Computed values

gas-phase ligand exchange between W(CH3)6 and BH3 to form WH(CH3)5 and BH2CH3 / ωB97X-D3(BJ) / length of the reacting W–C bond in the first reactant: 2.13 Å / Mayer bond order of the reacting W-C bond in the first reactant: 1.09 / q(W) (Hirshfeld, reactant 1): 0.64 e / B–H bond length (reacting bond, second reactant): 1.20 Å / BO_Mayer(B–H) of the reacting bond in reactant 2: 0.98 / q(B) (Hirshfeld, second reactant): 0.18 e